When trigonal KCaScBr₆ (potassium calcium scandium bromide) (P-31c) is calculated with r²SCAN+rVV10 shifted to the HSE06 gap, the lowest photon energy with direct absorption coefficient α_dir ≥ 1 μm⁻¹ is 4.84 eV, the calculated E_onset − Eg is 0.02 eV, the lowest photon energy with direct absorption coefficient α_dir ≥ 10 μm⁻¹ is 4.87 eV, the direct optical absorption coefficient α at λ = 589 nm is 0.00 per μm and the ideal PCE at 0.5 μm absorber thickness (direct transitions only) is 0.0 %. When K2In3Cl8 (C2/m) is calculated with r²SCAN+rVV10, the volume per atom is 28.0 Å³ per atom. We ran DFT-r2SCAN on Li2HfN2 (P-3m1) and found that its bandgap pressure coefficient αP is -1.2 meV/GPa, its calculated volumetric deformation potential of the energy gap is 0.17 eV, its calculated volume deformation potential of the minimum direct band gap is 0.51 eV and its bulk modulus B is 140 GPa. We ran DFT-r2SCAN on Pt4B (P4/nmm) and found that its ε1 at 633 nm is -12 and its optical dielectric constant (imaginary part, 633 nm) is 20. When orthorhombic intermetallic Ta₆VMo₅ (Immm) is calculated with DFT-r2SCAN, the Vzz at the V nucleus is 0.30 ×10²¹ V/m², the EFG asymmetry parameter η at the V site is 0.01, the absolute value of the nuclear quadrupole coupling constant of vanadium is 0.380 MHz and the highest pure quadrupole resonance frequency of vanadium is 0.081 MHz. When tetragonal intermetallic MnNi₃Pt₁₂ (P4/mmm) is calculated with DFT-r2SCAN, the Mn spin moment magnitude (with SOC) is 4.09 Bohr magnetons and the Ni spin moment magnitude (with SOC) is 1.02 Bohr magnetons. We ran DFT-r2SCAN on Sc3Pd2Al (P4/mmm) and found that its compression modulus is 93 GPa. We ran r²SCAN+U on monoclinic Cs₂Pu₂O₇ (cesium plutonium oxide) (C2/m) and found that its energy above the convex hull is 0.0 meV per atom and its density is 6.81 g/cm3. We ran DFT-r2SCAN on hexagonal intermetallic MgHf₂Cu₆ (P6/mmm) and found that its DOS(EF) (with SOC) is 0.58 per eV per atom and its cohesion energy calculated with SO coupling is 4.18 eV per atom. We ran r²SCAN+rVV10 on triclinic C₂₀H₈F₁₂N₂O₈Ru₂ (P-1) and found that its N 2p electron count per atom (filled states) is 3.3, its N 2p-band center vs. VBM (occupied states) is -5.44 eV, its H 1s electron count per atom (filled states) is 0.7, its H 1s-band center vs. VBM (occupied states) is -6.76 eV, its Ru 4d electron count per atom (filled states) is 6.5 and its Ru 4d-band center vs. VBM (occupied states) is -2.43 eV. We ran DFT-r2SCAN on tetragonal intermetallic Ti₅NbCo₄ (P4/mmm) and found that its L* is 76, its CIELAB a* is 2, its b* value is -4 and its chroma C* is 4. We ran r²SCAN+U on monoclinic Ca₄Fe₃CrO₁₀ (calcium iron chromium oxide) (P2₁/c) and found that its first-neighbor distance r(Fe–O) is 1.85 Å, its first-neighbor distance r(Cr–O) is 1.96 Å and its first-neighbor distance r(Ca–O) is 2.31 Å. When monoclinic K₃Pr₂HoSe₆ (potassium praseodymium holmium selenide) (C2/m) is calculated with DFT-HSE06 (remark: 4f levels left out), the calculated band-gap energy is 2.65 eV. When monoclinic CuPO₃ (C2/m) is calculated with DFT-r2SCAN, the valence-band separation Ev1 − Ev2 is 0.71 eV. When monoclinic C₂₈H₂₂CuF₁₂N₈OP₂ (C2) is calculated with r²SCAN+rVV10, the volume per atom is 9.9 Å³ per atom. When monoclinic HfZr₂TaN₄ (hafnium zirconium tantalum nitride) (P2/m) is calculated with DFT-r2SCAN, the L* is 96, the CIELAB a* is -1, the b* value is 6 and the chroma C* is 6.